Calculated properties

With PBEsol, we obtain for tetragonal AuSb [I4/mmm] a resistivity from phonons at 300 K (in the basal plane) of 11.48 μΩ cm, a resistivity from phonons at 300 K (along c) of 10.71 μΩ cm, an electron-phonon coupling constant λ of 0.829 and an electrons' mean free path at 300 K of 6.879 nm.
With r2SCAN, we obtain for rhombohedral CaPdZnGa [R3m] a resistivity from phonons at 300 K (in the basal plane) of 21.22 μΩ cm, a resistivity from phonons at 300 K (along c) of 110.7 μΩ cm, an electron-phonon coupling constant λ of 0.900 and an electrons' mean free path at 300 K of 4.458 nm.
With r2SCAN, we obtain for tetragonal TiCu2Al [P4mm] a resistivity from phonons at 300 K (in the basal plane) of 22.96 μΩ cm, a resistivity from phonons at 300 K (along c) of 18.83 μΩ cm, an electron-phonon coupling constant λ of 0.420 and an electrons' mean free path at 300 K of 6.024 nm.
Calculations on rhombohedral Ti3Mo3IrCu [R3] with r2SCAN yield a resistivity from phonons at 300 K (in the basal plane) of 102.3 μΩ cm, a resistivity from phonons at 300 K (along c) of 77.00 μΩ cm, an electron-phonon coupling constant λ of 0.627 and an electrons' mean free path at 300 K of 2.082 nm.
With r2SCAN, we obtain for tetragonal MgZr3Ti2 [P4/mmm] a resistivity from phonons at 300 K (in the basal plane) of 59.35 μΩ cm, a resistivity from phonons at 300 K (along c) of 110.2 μΩ cm, an electron-phonon coupling constant λ of 0.851 and an electrons' mean free path at 300 K of 2.458 nm.
With PBEsol, we obtain for hexagonal LaNi3Cu2 [P6/mmm] a resistivity from phonons at 300 K (in the basal plane) of 22.83 μΩ cm, a resistivity from phonons at 300 K (along c) of 11.46 μΩ cm, an electron-phonon coupling constant λ of 0.201 and an electrons' mean free path at 300 K of 8.791 nm.
With PBEsol, we obtain for trigonal ScHfN [P3m1] (remark: doubtful) a resistivity from phonons at 300 K (in the basal plane) of 35.26 μΩ cm, a resistivity from phonons at 300 K (along c) of 53.73 μΩ cm, an electron-phonon coupling constant λ of 0.356 and an electrons' mean free path at 300 K of 4.438 nm.
Calculations on face-centered cubic Pt (+3% uniaxial strain along [001], other dimensions held) with PBEsol yield a resistivity from phonons at 300 K (in the basal plane) of 9.365 μΩ cm, a resistivity from phonons at 300 K (along c) of 9.104 μΩ cm, an electron-phonon coupling constant λ of 0.592 and an electrons' mean free path at 300 K of 5.140 nm. In the lab, unstrained Pt (Fm-3m) shows a resistivity of 10.7 μΩ cm (printed as conductivity), a resistivity of 10.5 μΩ cm (bulk) and an electron–phonon coupling constant of 0.6 (empirical, from tunnelling, Tc and specific heat).
With PBEsol, we obtain for trigonal PdPtSb2 [P-3m1] a resistivity from phonons at 300 K (in the basal plane) of 15.93 μΩ cm, a resistivity from phonons at 300 K (along c) of 21.24 μΩ cm, an electron-phonon coupling constant λ of 0.627 and an electrons' mean free path at 300 K of 6.731 nm.
With r2SCAN, we obtain for BaScCu2Ge2 [P-3m1] (on the lattice of BaYCu2Ge2) a resistivity from phonons at 300 K (in the basal plane) of 34.40 μΩ cm, a resistivity from phonons at 300 K (along c) of 78.34 μΩ cm, an electron-phonon coupling constant λ of 0.430 and an electrons' mean free path at 300 K of 7.572 nm.
Calculations on tetragonal PdNiGe [P4/nmm] (+1% uniaxial strain along [001]) with PBEsol yield a resistivity from phonons at 300 K (in the basal plane) of 12.16 μΩ cm, a resistivity from phonons at 300 K (along c) of 12.68 μΩ cm, an electron-phonon coupling constant λ of 0.124 and an electrons' mean free path at 300 K of 25.59 nm.
With r2SCAN, we obtain for tetragonal RhPd2In3 [P4/mmm] a resistivity from phonons at 300 K (in the basal plane) of 15.04 μΩ cm, a resistivity from phonons at 300 K (along c) of 13.95 μΩ cm, an electron-phonon coupling constant λ of 0.584 and an electrons' mean free path at 300 K of 10.72 nm.